| formula | symmetry | case | theory | electronic DOS in a window of about ±0.4 eV centered on the Fermi energy [states/eV per atom] |
|---|---|---|---|---|
| TaNbMo2 | Pmmm | neutral Ta-on-Mo antisite (next to 4 Mo and 4 Ta), 32-atom cell | HSE06 | 0.637 |